DFT results

Q: What does DD-PBE0 on HSE06 geometries give for Zn on Si's site next to interstitial Fe in diamond cubic Si (Fd-3m) (charge -1, spin 3/2, about C3v symmetry, nucleus: Si with 3 Si at 2.34 to 2.37 Å, 1 Zn at 2.42 Å and 1 Fe at 2.65 Å, 2.65 Å from the atom with the most spin, mean of 3 alike) (remark: the isotropic part lacks core polarization)?
A: The isotropic ²⁹Si hyperfine parameter A_iso is -14.5 MHz and the anisotropic ²⁹Si hyperfine constant b (A∥ = a + 2b) is -2.16 MHz.

Task: estimate the PBEsol on HSE06 geometries result for the point defect O_N in sinoite (N2OSi2) (charge -2, spin 1/2, about C1 symmetry, nucleus: Si with 2 O at 1.66 to 1.78 Å and 2 N at 1.80 to 1.82 Å, with the most spin) (remark: this charge is never the stable one; the isotropic part lacks core polarization).
Answer: isotropic ²⁹Si hyperfine parameter A_iso -526 MHz and anisotropic ²⁹Si hyperfine constant b (A∥ = a + 2b) -25.6 MHz

Q: What does DD-PBE0 on HSE06 geometries give for a vacancy of C next to a vacancy of Si in 4H-SiC (P63mc) (4H polytype, charge -1, spin 1/2, on the quasi-cubic site of C and the quasi-cubic site of Si, about Cs symmetry, nucleus: Si with 4 C at 1.84 to 1.90 Å, 1.84 Å from the atom with the most spin) (remark: the isotropic part lacks core polarization)?
A: The isotropic ²⁹Si hyperfine parameter A_iso is 25.6 MHz and the anisotropic ²⁹Si hyperfine constant b (A∥ = a + 2b) is 0.68 MHz.

Task: estimate the PBEsol on HSE06 geometries result for C on Si's site next to interstitial O in alpha-quartz SiO2 (P3221) (charge +1, spin 1/2, about C1 symmetry, nucleus: Si with 4 O at 1.61 Å, 3.2 Å from the atom with the most spin) (remark: the isotropic part lacks core polarization).
Answer: isotropic ²⁹Si hyperfine parameter A_iso 0.55 MHz and anisotropic ²⁹Si hyperfine constant b (A∥ = a + 2b) -0.33 MHz

Q: What does PBEsol on HSE06 geometries give for interstitial Fe in β-Si3N4 (P63/m) (charge -2, spin 1, about Cs symmetry, nucleus: Si with 4 N at 1.80 to 1.82 Å and 1 Fe at 2.42 Å, 2.42 Å from the atom with the most spin) (remark: the isotropic part lacks core polarization)?
A: The isotropic ²⁹Si hyperfine parameter A_iso is 30.8 MHz and the anisotropic ²⁹Si hyperfine constant b (A∥ = a + 2b) is 0.67 MHz.